Compound, Case, Functional, Remark, Result
"bare Si(100), with buckled dimers (p(2×2))", "surface Si atom (bonded to 3 Si, and to F of the adsorbate; 0.3 Å below the adsorbate-free surface's top heavy atom; one of 2 alike) beside reacted XeF2 (split into Xe (with no bond to the surface) and 2 × F (on Si)), coverage 0.85 per nm²", r2SCAN on r2SCAN+rVV10 geometries, other products may be lower, "net Bader charge of the silicon atom in the ground state 0.85 e; Si Bader charge (core-hole state, incl. hole charge) -0.24 e; spread of the Si 2p3/2 initial-state shifts across like atoms (highest minus lowest) 0.28 eV"
amorphous SiO2 with 2.1 OSiMe3 and 2.1 OH per nm², "surface Si atom (bonded to O and 2 C, and to O of the adsorbate; 1.6 Å below the adsorbate-free surface's top heavy atom) beside reacted RuO4 (turned into CH3O4Ru (with CH3 from the slab, on Si)), coverage 0.69 per nm²", r2SCAN on r2SCAN+rVV10 geometries, "one small patch, and a learned potential made the glass; the surface is metastable, as it has a lower form; other products may be lower", "net Bader charge of the silicon atom in the ground state 3.00 e; Si Bader charge (core-hole state, incl. hole charge) 2.60 e"